transition-state theory on HSE06-D3(BJ)//r2SCAN+rVV10 predicts that HfCl4 adsorbed on a full inhibitor layer of (dimethylamino)trimethylsilane (bound by SiMe3(NMe2) → SiC3H9* + C2H6N*; 0.8 per nm²) on bare amorphous HfO2 (1.19 nm² cell, gas at 10 Pa) (remark: not checked against measurements; one patch of a glass that a learned potential made; with estimated vibrations) has a lg θeq for molecular adsorption at 250 °C, with no reactions considered of 0.0.
ωB97M-V//ωB97X-D3(BJ) predicts that cleavage of the CF2Cl–Br bond in gas-phase CF2ClBr (remark: not checked against measurements) has a bond dissociation energy at 0 K of 2.74 eV.
PBE0-D3(BJ)/SMD//B3LYP-D4 with no outer waters gives the aqueous equilibrium [VOF3(OH)(H2O)]⁻ + HF ⇌ [VOF4(H2O)]⁻ + H2O (remark: not checked against measurements, and ωB97M-V/SMD's mean absolute error on binding constants is 8.1 log units) a log_10 K (25 °C) of 6.7.
r2SCAN+rVV10 gives H2S adsorbed on fluorinated anatase TiO2(001), with 4.7 terminal F per nm² (molecularly adsorbed at 0.78 per nm²) (remark: the real surface's reconstruction is left out) a shortest S_ads–Ti_surf bond distance of 2.65 angstrom, a shortest H···F hydrogen-bond distance (adsorbate S-H donor) of 1.98 angstrom and a largest adsorption-induced change in S-H bond length of 0.013 angstrom.